Computed values

formula	space group	system	theory	remark	average electron effective mass [m_e]	lab value
hexagonal Mg3GaN3	P6_3/mmc, No. 194	-	OFR2	-	0.15	-
orthorhombic HgBe2Te3	Imm2, No. 44	-	DFT (PBEsol)	doubtful	0.43	-
cubic ordered Zr0.75Ti0.25O2	P-43m, No. 215	-1.2% biaxial strain parallel to (001)	hybrid DFT (HSE06)	doubtful	2.01	-
tetragonal carbon dioxide	P4_2/mnm, No. 136	-	SCAN+rVV10	-	0.71	-
triclinic Na2Ba2UO2S4	P-1, No. 2	under uniaxial strain of +3.6% in the [001] direction, other dimensions fixed	hybrid DFT (HSE06)	doubtful	3.81	-
RbSc2TlSe4	P-6m2	on the lattice of RbY2TlSe4	WC	-	1.03	-
trigonal LiAlW2O8	P-3m1, No. 164	-	DFT (PBEsol)	doubtful	2.95	-
orthorhombic Ca2BiTaO6	Amm2, No. 38	-	rSCAN	-	0.84	-
orthorhombic InGa3Al2N6	C222, No. 21	-	SG4	-	0.19	-
trigonal ScTiTaO6	P-31c, No. 163	-	hybrid DFT (HSE06)	-	1.65	-
β-tin monosulfide	-	+2% biaxial strain parallel to (010), zero out-of-plane strain	DFT (r2SCAN)	-	0.25	unstrained SnS (orthorhombic, Pnma): electron mass = 0.45 m_e (density-of-states)
orthorhombic SnGaF5	Immm, No. 71	-	DFT (PBEsol)	-	0.57	-